Computed values

1. hexagonal La2O3 [P-3m1]: DFT-LDA (remark: doubtful) hole effective mass (harmonic mean over directions) 1.573 m_0